Task: estimate the Boltzmann equation in the hybrid HSE06 result for NdCuO2 in R-3m (temperature: 300).
Answer: mean lattice thermal conductivity at 300 K by the Boltzmann equation in HSE06 18.40 W/(m K), lattice thermal conductivity in its worst direction at 300 K by the Boltzmann equation in HSE06 16.97 W/(m K), ratio of the best direction's lattice thermal conductivity to the worst's at 300 K by the Boltzmann equation in HSE06 1.25, mean width of the phonons, as a share of their frequency, at 300 K by the Boltzmann equation in HSE06 2.47 % and share of the lattice thermal conductivity that is tunnelling between modes at 300 K by the Boltzmann equation in HSE06 0.74 %

Task: estimate the Boltzmann equation in the hybrid HSE06 result for tetragonal GaCu₂BSe₄ in I4̄, tetragonal (temperature: 300).
Answer: mean lattice thermal conductivity at 300 K by the Boltzmann equation in HSE06 4.74 W/(m K), lattice thermal conductivity in its worst direction at 300 K by the Boltzmann equation in HSE06 4.55 W/(m K), ratio of the best direction's lattice thermal conductivity to the worst's at 300 K by the Boltzmann equation in HSE06 1.13, mean width of the phonons, as a share of their frequency, at 300 K by the Boltzmann equation in HSE06 2.24 % and share of the lattice thermal conductivity that is tunnelling between modes at 300 K by the Boltzmann equation in HSE06 2.86 %

In the lab, AlSb (F-43m) shows a thermal conductivity of 0.6 W/(cm K) (298 K, lattice part).
Task: estimate the Boltzmann equation in the hybrid HSE06 result for zinc-blende AlSb (temperature: 300).
Answer: mean lattice thermal conductivity at 300 K by the Boltzmann equation in HSE06 60.57 W/(m K), lattice thermal conductivity in its worst direction at 300 K by the Boltzmann equation in HSE06 60.57 W/(m K), ratio of the best direction's lattice thermal conductivity to the worst's at 300 K by the Boltzmann equation in HSE06 1.00, mean width of the phonons, as a share of their frequency, at 300 K by the Boltzmann equation in HSE06 0.16 % and share of the lattice thermal conductivity that is tunnelling between modes at 300 K by the Boltzmann equation in HSE06 0.40 %

Q: What does Boltzmann equation in the hybrid HSE06 give for orthorhombic MoLaO₃ in Pnma, orthorhombic (temperature: 300) (remark: without scattering by spins)?
A: The mean lattice thermal conductivity at 300 K by the Boltzmann equation in HSE06 is 5.21 W/(m K), the lattice thermal conductivity in its worst direction at 300 K by the Boltzmann equation in HSE06 is 4.85 W/(m K) and the ratio of the best direction's lattice thermal conductivity to the worst's at 300 K by the Boltzmann equation in HSE06 is 1.14.

Q: What does Boltzmann equation in the hybrid HSE06 give for Er4O4S3 in Amm2 (temperature: 300)?
A: The mean lattice thermal conductivity at 300 K by the Boltzmann equation in HSE06 is 6.52 W/(m K), the lattice thermal conductivity in its worst direction at 300 K by the Boltzmann equation in HSE06 is 3.21 W/(m K), the ratio of the best direction's lattice thermal conductivity to the worst's at 300 K by the Boltzmann equation in HSE06 is 2.83, the mean width of the phonons, as a share of their frequency, at 300 K by the Boltzmann equation in HSE06 is 1.55 % and the share of the lattice thermal conductivity that is tunnelling between modes at 300 K by the Boltzmann equation in HSE06 is 3.84 %.

Q: What does Boltzmann equation in the hybrid HSE06 give for orthorhombic GaMg₂PN₄ in Pmn2₁, orthorhombic (temperature: 300)?
A: The mean lattice thermal conductivity at 300 K by the Boltzmann equation in HSE06 is 44.58 W/(m K), the lattice thermal conductivity in its worst direction at 300 K by the Boltzmann equation in HSE06 is 33.76 W/(m K), the ratio of the best direction's lattice thermal conductivity to the worst's at 300 K by the Boltzmann equation in HSE06 is 1.53, the mean width of the phonons, as a share of their frequency, at 300 K by the Boltzmann equation in HSE06 is 0.56 % and the share of the lattice thermal conductivity that is tunnelling between modes at 300 K by the Boltzmann equation in HSE06 is 0.48 %.

Q: What does Boltzmann equation in the hybrid HSE06 give for spinel In₂ZnO₄ (temperature: 300)?
A: The mean lattice thermal conductivity at 300 K by the Boltzmann equation in HSE06 is 17.09 W/(m K), the lattice thermal conductivity in its worst direction at 300 K by the Boltzmann equation in HSE06 is 17.09 W/(m K), the ratio of the best direction's lattice thermal conductivity to the worst's at 300 K by the Boltzmann equation in HSE06 is 1.00, the mean width of the phonons, as a share of their frequency, at 300 K by the Boltzmann equation in HSE06 is 1.61 % and the share of the lattice thermal conductivity that is tunnelling between modes at 300 K by the Boltzmann equation in HSE06 is 2.57 %.

Q: What does Boltzmann equation in the hybrid HSE06 give for triclinic HfNa₂Si₂O₇ in P1̄, triclinic (temperature: 300)?
A: The mean lattice thermal conductivity at 300 K by the Boltzmann equation in HSE06 is 2.19 W/(m K), the lattice thermal conductivity in its worst direction at 300 K by the Boltzmann equation in HSE06 is 1.97 W/(m K), the ratio of the best direction's lattice thermal conductivity to the worst's at 300 K by the Boltzmann equation in HSE06 is 1.23, the mean width of the phonons, as a share of their frequency, at 300 K by the Boltzmann equation in HSE06 is 3.54 % and the share of the lattice thermal conductivity that is tunnelling between modes at 300 K by the Boltzmann equation in HSE06 is 20.37 %.

Task: estimate the Boltzmann equation in the hybrid HSE06+D3 result for rhombohedral Bi₂CaTe₄ in R3̄m, rhombohedral (temperature: 300).
Answer: mean lattice thermal conductivity at 300 K by the Boltzmann equation in HSE06 2.90 W/(m K), lattice thermal conductivity in its worst direction at 300 K by the Boltzmann equation in HSE06 1.73 W/(m K), ratio of the best direction's lattice thermal conductivity to the worst's at 300 K by the Boltzmann equation in HSE06 2.02 and mean width of the phonons, as a share of their frequency, at 300 K by the Boltzmann equation in HSE06 1.18 %

Task: estimate the Boltzmann equation in the hybrid HSE06 result for rhombohedral IrAl₆O₁₂ in R3̄, rhombohedral (temperature: 300) (remark: without scattering by spins).
Answer: mean lattice thermal conductivity at 300 K by the Boltzmann equation in HSE06 9.34 W/(m K), lattice thermal conductivity in its worst direction at 300 K by the Boltzmann equation in HSE06 8.98 W/(m K) and ratio of the best direction's lattice thermal conductivity to the worst's at 300 K by the Boltzmann equation in HSE06 1.12

Task: estimate the Boltzmann equation in the hybrid HSE06 result for wurtsalt ZrZnN₂ (temperature: 300).
Answer: mean lattice thermal conductivity at 300 K by the Boltzmann equation in HSE06 9.27 W/(m K), lattice thermal conductivity in its worst direction at 300 K by the Boltzmann equation in HSE06 8.87 W/(m K), ratio of the best direction's lattice thermal conductivity to the worst's at 300 K by the Boltzmann equation in HSE06 1.07, mean width of the phonons, as a share of their frequency, at 300 K by the Boltzmann equation in HSE06 3.00 % and share of the lattice thermal conductivity that is tunnelling between modes at 300 K by the Boltzmann equation in HSE06 2.00 %

Task: estimate the Boltzmann equation in the hybrid HSE06 result for trigonal SnPt₃K₂Se₆ in P3̄m1, trigonal (temperature: 300).
Answer: mean lattice thermal conductivity at 300 K by the Boltzmann equation in HSE06 1.62 W/(m K), lattice thermal conductivity in its worst direction at 300 K by the Boltzmann equation in HSE06 0.38 W/(m K), ratio of the best direction's lattice thermal conductivity to the worst's at 300 K by the Boltzmann equation in HSE06 5.88, mean width of the phonons, as a share of their frequency, at 300 K by the Boltzmann equation in HSE06 1.79 % and share of the lattice thermal conductivity that is tunnelling between modes at 300 K by the Boltzmann equation in HSE06 6.05 %

Task: estimate the Boltzmann equation in the hybrid HSE06 result for Zn2TeS in I-42d (temperature: 300).
Answer: mean lattice thermal conductivity at 300 K by the Boltzmann equation in HSE06 13.64 W/(m K), lattice thermal conductivity in its worst direction at 300 K by the Boltzmann equation in HSE06 13.48 W/(m K), ratio of the best direction's lattice thermal conductivity to the worst's at 300 K by the Boltzmann equation in HSE06 1.03, mean width of the phonons, as a share of their frequency, in HSE06 at 300 K 1.6 % and share of the lattice thermal conductivity that is tunnelling between modes at 300 K by the Boltzmann equation in HSE06 0.95 %

Task: estimate the Boltzmann equation in the hybrid HSE06 result for HgGa4P4Se in R3m (temperature: 300).
Answer: mean lattice thermal conductivity at 300 K by the Boltzmann equation in HSE06 5.66 W/(m K), lattice thermal conductivity in its worst direction at 300 K by the Boltzmann equation in HSE06 1.54 W/(m K), ratio of the best direction's lattice thermal conductivity to the worst's at 300 K by the Boltzmann equation in HSE06 5.02, mean width of the phonons, as a share of their frequency, at 300 K by the Boltzmann equation in HSE06 1.72 % and share of the lattice thermal conductivity that is tunnelling between modes at 300 K by the Boltzmann equation in HSE06 1.75 %

Task: estimate the Boltzmann equation in the hybrid HSE06 result for monoclinic SnCdAg₂SeS₃ in Pc, monoclinic (temperature: 300).
Answer: mean lattice thermal conductivity at 300 K by the Boltzmann equation in HSE06 1.07 W/(m K), lattice thermal conductivity in its worst direction at 300 K by the Boltzmann equation in HSE06 1.01 W/(m K), ratio of the best direction's lattice thermal conductivity to the worst's at 300 K by the Boltzmann equation in HSE06 1.13, mean width of the phonons, as a share of their frequency, at 300 K by the Boltzmann equation in HSE06 4.46 % and share of the lattice thermal conductivity that is tunnelling between modes at 300 K by the Boltzmann equation in HSE06 9.93 %

Q: What does Boltzmann equation in the hybrid HSE06 give for orthorhombic ordered Mg₀.₅Zn₀.₅S in Pna2₁, orthorhombic (temperature: 300, grain: 20)?
A: The mean lattice thermal conductivity at 300 K by the Boltzmann equation in HSE06 is 12.69 W/(m K), the lattice thermal conductivity in its worst direction at 300 K by the Boltzmann equation in HSE06 is 12.10 W/(m K), the ratio of the best direction's lattice thermal conductivity to the worst's at 300 K by the Boltzmann equation in HSE06 is 1.10, the mean width of the phonons, as a share of their frequency, at 300 K by the Boltzmann equation in HSE06 is 1.02 %, the share of the lattice thermal conductivity that is tunnelling between modes at 300 K by the Boltzmann equation in HSE06 is 1.34 % and the mean lattice thermal conductivity in HSE06 at 300 K in grains of 20 nm is 2.89 W/(m K).

Task: estimate the Boltzmann equation in the hybrid HSE06 result for spinel Cr₂CoO₄ (temperature: 300) (remark: without scattering by spins).
Answer: mean lattice thermal conductivity at 300 K by the Boltzmann equation in HSE06 54.83 W/(m K), lattice thermal conductivity in its worst direction at 300 K by the Boltzmann equation in HSE06 54.83 W/(m K) and ratio of the best direction's lattice thermal conductivity to the worst's at 300 K by the Boltzmann equation in HSE06 1.00

Q: What does Boltzmann equation in the hybrid HSE06 give for orthorhombic KSi₃As₃ in Pbam, orthorhombic (temperature: 300)?
A: The mean lattice thermal conductivity at 300 K by the Boltzmann equation in HSE06 is 2.14 W/(m K), the lattice thermal conductivity in its worst direction at 300 K by the Boltzmann equation in HSE06 is 0.48 W/(m K), the ratio of the best direction's lattice thermal conductivity to the worst's at 300 K by the Boltzmann equation in HSE06 is 10.19, the mean width of the phonons, as a share of their frequency, at 300 K by the Boltzmann equation in HSE06 is 1.96 % and the share of the lattice thermal conductivity that is tunnelling between modes at 300 K by the Boltzmann equation in HSE06 is 6.30 %.

Task: estimate the Boltzmann equation in the hybrid HSE06 result for tetragonal Ga₂Mg₂CaN₄ in P4₂/m, tetragonal (temperature: 300).
Answer: mean lattice thermal conductivity at 300 K by the Boltzmann equation in HSE06 5.76 W/(m K), lattice thermal conductivity in its worst direction at 300 K by the Boltzmann equation in HSE06 3.69 W/(m K), ratio of the best direction's lattice thermal conductivity to the worst's at 300 K by the Boltzmann equation in HSE06 2.68, mean width of the phonons, as a share of their frequency, in HSE06 at 300 K 1.8 % and share of the lattice thermal conductivity that is tunnelling between modes in HSE06 at 300 K 7.00 %

Q: What does Boltzmann equation in the hybrid HSE06 give for KCuZrTe3 in P21/m (temperature: 300)?
A: The mean lattice thermal conductivity at 300 K by the Boltzmann equation in HSE06 is 0.97 W/(m K), the lattice thermal conductivity in its worst direction at 300 K by the Boltzmann equation in HSE06 is 0.35 W/(m K), the ratio of the best direction's lattice thermal conductivity to the worst's at 300 K by the Boltzmann equation in HSE06 is 4.94, the mean width of the phonons, as a share of their frequency, at 300 K by the Boltzmann equation in HSE06 is 3.82 % and the share of the lattice thermal conductivity that is tunnelling between modes at 300 K by the Boltzmann equation in HSE06 is 14.73 %.

When SnO2 (P42/mnm) is measured, the thermal conductivity is 30.3 W/(m K) (ceramic, 311 K, 98% SnO2, bulk density 6.62 g/cm3).
Q: What does Boltzmann equation in the hybrid HSE06 give for rutile SnO₂ (temperature: 300)?
A: The mean lattice thermal conductivity at 300 K by the Boltzmann equation in HSE06 is 46.87 W/(m K), the lattice thermal conductivity in its worst direction at 300 K by the Boltzmann equation in HSE06 is 39.70 W/(m K), the ratio of the best direction's lattice thermal conductivity to the worst's at 300 K by the Boltzmann equation in HSE06 is 1.54, the mean width of the phonons, as a share of their frequency, at 300 K by the Boltzmann equation in HSE06 is 0.69 % and the share of the lattice thermal conductivity that is tunnelling between modes at 300 K by the Boltzmann equation in HSE06 is 0.36 %.

Experimentally, AlYO3 (Pnma) has a thermal conductivity of 11 W/(m K) (orthorhombic, single crystal, 300 K, undoped).
Task: estimate the Boltzmann equation in the hybrid HSE06 result for YAP (AlYO₃) (temperature: 300).
Answer: mean lattice thermal conductivity at 300 K by the Boltzmann equation in HSE06 10.97 W/(m K), lattice thermal conductivity in its worst direction at 300 K by the Boltzmann equation in HSE06 9.55 W/(m K), ratio of the best direction's lattice thermal conductivity to the worst's at 300 K by the Boltzmann equation in HSE06 1.25, mean width of the phonons, as a share of their frequency, at 300 K by the Boltzmann equation in HSE06 1.58 % and share of the lattice thermal conductivity that is tunnelling between modes at 300 K by the Boltzmann equation in HSE06 5.54 %

Q: What does Boltzmann equation in the hybrid HSE06 give for tetragonal Al₂CaSiN₄ in I4̄2m, tetragonal (temperature: 300)?
A: The mean lattice thermal conductivity at 300 K by the Boltzmann equation in HSE06 is 39.76 W/(m K), the lattice thermal conductivity in its worst direction at 300 K by the Boltzmann equation in HSE06 is 31.34 W/(m K), the ratio of the best direction's lattice thermal conductivity to the worst's at 300 K by the Boltzmann equation in HSE06 is 1.40, the mean width of the phonons, as a share of their frequency, at 300 K by the Boltzmann equation in HSE06 is 0.56 % and the share of the lattice thermal conductivity that is tunnelling between modes at 300 K by the Boltzmann equation in HSE06 is 0.70 %.

Task: estimate the Boltzmann equation in the hybrid HSE06 result for orthorhombic CuGeAsSe in Pmn2₁, orthorhombic (temperature: 300) (remark: k-mesh untested).
Answer: mean lattice thermal conductivity at 300 K by the Boltzmann equation in HSE06 7.52 W/(m K), lattice thermal conductivity in its worst direction at 300 K by the Boltzmann equation in HSE06 6.34 W/(m K) and ratio of the best direction's lattice thermal conductivity to the worst's at 300 K by the Boltzmann equation in HSE06 1.43